First-principles data

CsHHfF₆ (P1) by DFT-PBEsol → Hill-averaged shear modulus G_H 4.19 GPa, Hill Young's modulus E_H 9.88 GPa, polycrystalline Poisson's ratio ν (Hill average) 0.178, polycrystalline longitudinal elastic wave velocity v_l 1.614 km s⁻¹, polycrystalline transverse sound velocity 1.010 km s⁻¹
WAg2 (Immm) by PET-OMat-S (machine-learned potential) → Hill-averaged shear modulus G_H 36.27 GPa, Hill Young's modulus E_H 100.5 GPa, polycrystalline Poisson's ratio ν (Hill average) 0.386, polycrystalline longitudinal elastic wave velocity v_l 3.858 km s⁻¹, polycrystalline transverse sound velocity 1.662 km s⁻¹, Debye temperature derived from elastic moduli 218.1 K
Au₂TiF₆ (gold titanium fluoride) (P3̄1m) by PET-MAD-S 1.6+D3(BJ) (machine-learned potential) (remark: doubtful: the cell is unstable against strain in DFT) → Hill-averaged shear modulus G_H 10.69 GPa, Hill Young's modulus E_H 30.76 GPa, elastic modulus C11 89.22 GPa, elastic modulus C12 60.17 GPa, elastic modulus C13 82.96 GPa, elastic modulus C33 226.6 GPa
CaIn₂As₂ (calcium indium arsenide) (R3̄m) by DFT-PBEsol → Hill-averaged shear modulus G_H 30.37 GPa, Hill Young's modulus E_H 76.05 GPa, elastic modulus C11 98.66 GPa, elastic modulus C12 25.03 GPa, elastic modulus C13 30.81 GPa, elastic modulus C33 89.79 GPa
SrAg₂GaGe (strontium silver gallium germanide) (I4mm) by SevenNet-0 (machine-learned potential) → Hill-averaged shear modulus G_H 15.29 GPa, Hill Young's modulus E_H 41.88 GPa, elastic modulus C11 74.47 GPa, elastic modulus C12 30.99 GPa, elastic modulus C13 50.93 GPa, elastic modulus C33 76.98 GPa
Sc₄Sb₃Se (Pm3̄m) by SevenNet-l3i5 (machine-learned potential) → Hill-averaged shear modulus G_H 31.69 GPa, Hill Young's modulus E_H 81.41 GPa, elastic modulus C11 140.3 GPa, elastic modulus C12 24.22 GPa, elastic modulus C44 20.63 GPa, polycrystalline Poisson's ratio ν (Hill average) 0.284
ordered Sc₀.₅Al₀.₅N (P2/m) by DFT-PBEsol → Hill-averaged shear modulus G_H 162.8 GPa, Hill Young's modulus E_H 394.2 GPa, polycrystalline Poisson's ratio ν (Hill average) 0.211, polycrystalline longitudinal elastic wave velocity v_l 10.25 km s⁻¹, polycrystalline transverse sound velocity 6.207 km s⁻¹
Mg₂ZrN₂ (magnesium zirconium nitride) (P3̄m1) by PET-OMAD-S (machine-learned potential) → Hill-averaged shear modulus G_H 40.91 GPa, Hill Young's modulus E_H 108.4 GPa, elastic modulus C11 269.4 GPa, elastic modulus C12 59.42 GPa, elastic modulus C13 32.48 GPa, elastic modulus C33 170.2 GPa
ordered Ga₀.₂Al₀.₈As (Cm) by PET-MAD-S 1.6 (machine-learned potential) → Hill-averaged shear modulus G_H 39.84 GPa, Hill Young's modulus E_H 99.80 GPa, polycrystalline Poisson's ratio ν (Hill average) 0.253, empirical Vickers hardness estimate 6.015 GPa, polycrystalline longitudinal elastic wave velocity v_l 5.483 km s⁻¹, polycrystalline transverse sound velocity 3.154 km s⁻¹
NiTe2 (Pa-3) by DFT (r2SCAN) → Hill-averaged shear modulus G_H 37.09 GPa, Hill Young's modulus E_H 96.64 GPa, elastic modulus C11 132.8 GPa, elastic modulus C12 56.09 GPa, elastic modulus C44 36.26 GPa, polycrystalline Poisson's ratio ν (Hill average) 0.303
Mo₂Rh₃Ag₃ intermetallic (Amm2) by MACE-MPA-0 (machine-learned potential) → Hill-averaged shear modulus G_H 45.51 GPa, Hill Young's modulus E_H 122.8 GPa, polycrystalline Poisson's ratio ν (Hill average) 0.350, polycrystalline longitudinal elastic wave velocity v_l 4.274 km s⁻¹, polycrystalline transverse sound velocity 2.055 km s⁻¹, Debye temperature derived from elastic moduli 273.7 K
Au2AgSn (I-4m2) by MACE-MPA-0 (machine-learned potential) → Hill-averaged shear modulus G_H 9.13 GPa, Hill Young's modulus E_H 26.45 GPa, elastic modulus C11 96.52 GPa, elastic modulus C12 82.01 GPa, elastic modulus C13 78.82 GPa, elastic modulus C33 108.0 GPa
RuIrGe₂ (ruthenium iridium germanide) (P4/mmm) by MACE-MPA-0 (machine-learned potential) → Hill-averaged shear modulus G_H 43.85 GPa, Hill Young's modulus E_H 124.0 GPa, elastic modulus C11 301.0 GPa, elastic modulus C12 205.7 GPa, elastic modulus C13 207.6 GPa, elastic modulus C33 317.6 GPa
Ba₃SrI₄Br₄ (Pm) by PET-OMat-S (machine-learned potential) → Hill-averaged shear modulus G_H 10.49 GPa, Hill Young's modulus E_H 27.56 GPa, highest zone-center phonon frequency of the computed cell 118.8 cm⁻¹, BaIBr–SrIBr mixing energy (Pnma endmembers as reference) 3.172 meV atom⁻¹, polycrystalline Poisson's ratio ν (Hill average) 0.313, polycrystalline longitudinal elastic wave velocity v_l 2.819 km s⁻¹
half-Heusler TiIrSb by PET-OMAD-S (machine-learned potential) → Hill-averaged shear modulus G_H 44.96 GPa, Hill Young's modulus E_H 124.4 GPa, elastic modulus C11 228.6 GPa, elastic modulus C12 152.6 GPa, elastic modulus C44 50.32 GPa, highest zone-center phonon frequency of the computed cell 273.4 cm⁻¹
MgCdHg₃O₅ (magnesium cadmium mercury oxide) (P1) by DFT-PBEsol → Hill-averaged shear modulus G_H 17.80 GPa, Hill Young's modulus E_H 49.77 GPa, highest zone-center phonon frequency of the computed cell 570.4 cm⁻¹, polycrystalline Poisson's ratio ν (Hill average) 0.398, polycrystalline longitudinal elastic wave velocity v_l 3.479 km s⁻¹, polycrystalline transverse sound velocity 1.431 km s⁻¹
Ag2HgZrSTe3 (Cm) by PET-OMAD-S (machine-learned potential) → Hill-averaged shear modulus G_H 6.88 GPa, Hill Young's modulus E_H 19.48 GPa, polycrystalline Poisson's ratio ν (Hill average) 0.417, polycrystalline longitudinal elastic wave velocity v_l 2.754 km s⁻¹, polycrystalline transverse sound velocity 1.040 km s⁻¹, Debye temperature derived from elastic moduli 112.9 K
ordered Mo₀.₅W₀.₅Fe₄ (Cmmm) by PET-OMat-S (machine-learned potential) → Hill-averaged shear modulus G_H 75.01 GPa, Hill Young's modulus E_H 198.4 GPa, highest zone-center phonon frequency of the computed cell 283.9 cm⁻¹, MoFe₄–WFe₄ mixing energy (I4/mmm endmembers as reference) -0.123 meV atom⁻¹, polycrystalline Poisson's ratio ν (Hill average) 0.322, polycrystalline longitudinal elastic wave velocity v_l 5.412 km s⁻¹
La₂PtAu intermetallic (R3m) by PET-MAD-S 1.6 (machine-learned potential) → Hill-averaged shear modulus G_H 15.28 GPa, Hill Young's modulus E_H 42.21 GPa, elastic modulus C11 74.27 GPa, elastic modulus C12 53.43 GPa, elastic modulus C13 48.33 GPa, elastic modulus C33 83.76 GPa
Al₃InAsSb₃ (Cm) by PET-OMat-S (machine-learned potential) → Hill-averaged shear modulus G_H 27.03 GPa, Hill Young's modulus E_H 68.57 GPa, highest zone-center phonon frequency of the computed cell 323.4 cm⁻¹, In₄AsSb₃–Al₄AsSb₃ mixing energy (I4̄2m endmembers as reference) 5.647 meV atom⁻¹, polycrystalline Poisson's ratio ν (Hill average) 0.269, empirical Vickers hardness estimate 4.081 GPa
SrMgCu2Ga2 (P-3m1) by PET-OMAD-S (machine-learned potential) → Hill-averaged shear modulus G_H 34.53 GPa, Hill Young's modulus E_H 85.97 GPa, elastic modulus C11 126.4 GPa, elastic modulus C12 43.80 GPa, elastic modulus C13 22.94 GPa, elastic modulus C33 87.64 GPa
Hf₂CrPd intermetallic (Fm3̄m) by PET-OMat-S (machine-learned potential) → Hill-averaged shear modulus G_H 47.31 GPa, Hill Young's modulus E_H 128.6 GPa, elastic modulus C11 211.1 GPa, elastic modulus C12 122.0 GPa, elastic modulus C44 49.21 GPa, polycrystalline Poisson's ratio ν (Hill average) 0.359
NbWTiC₃ (niobium tungsten titanium carbide) (Amm2) by PET-MAD-S 1.6 (machine-learned potential) → Hill-averaged shear modulus G_H 138.8 GPa, Hill Young's modulus E_H 354.1 GPa, polycrystalline Poisson's ratio ν (Hill average) 0.276, polycrystalline longitudinal elastic wave velocity v_l 6.998 km s⁻¹, polycrystalline transverse sound velocity 3.893 km s⁻¹, Debye temperature derived from elastic moduli 582.1 K
CaYIrRh₃ intermetallic (R3m) by PET-OMAD-S (machine-learned potential) → Hill-averaged shear modulus G_H 67.60 GPa, Hill Young's modulus E_H 177.7 GPa, highest zone-center phonon frequency of the computed cell 262.4 cm⁻¹, CaYIr₄–CaYRh₄ mixing energy (F4̄3m endmembers as reference) -0.965 meV atom⁻¹, polycrystalline Poisson's ratio ν (Hill average) 0.314, polycrystalline longitudinal elastic wave velocity v_l 4.961 km s⁻¹